Within rev-vdW-DF2, SiF$_{2}$CH$_{3}$* on Pt(111) is found to have a sum of net atomic Bader charges over the adsorbate of 0.54 e, a change in work function due to adsorption of one adsorbate per 1.29 nm² of -0.05 eV and a largest harmonic frequency of the adsorbed species of 3029 cm^-1.